Simulation summary

Au2SbAsO8 (C2) by MACE-MPA-0+D3(BJ) (machine-learned potential) (remark: doubtful: it relaxed to a cell whose proportions differ from the given one's by over 8%) → V/N 16.6 Å³/atom
Sn3SiSSe7 (P1) by PET-MAD-S 1.6 (machine-learned potential) → V/N 29.9 Å³/atom